DFT results

We ran transition-state theory on r2SCAN+rVV10 on HfCl4 adsorbed on a full inhibitor layer of bis(dimethylamino)dimethylsilane (bound by SiMe2(NMe2)2 → SiC6H17N2* + ½ H2; 1.9 per nm²) on clean (0001) surface of ruthenium (1.57 nm² periodic slab, gas held at 10 Pa) (remark: not checked against measurements; with estimated vibrations) and found that its log10 of the equilibrium fractional coverage by the intact molecule, ignoring reactions (250 °C) is -5.8.
When MoCl5 adsorbed on a full inhibitor layer of CF3COOH (bound by CF3COOH + OH* → C2O2F3* + H2O; 3.4 per nm²) on a-SiO2 (4.1 OH/nm²) (1.45 nm² periodic slab, gas held at 10 Pa) is calculated with transition-state theory on rev-vdW-DF2//r2SCAN+rVV10 (remark: not checked against measurements; one patch of a glass that a learned potential made; the slab has a lower form; with estimated vibrations), the log10 of the equilibrium fractional coverage by the intact molecule, ignoring reactions (400 °C) is -10.3.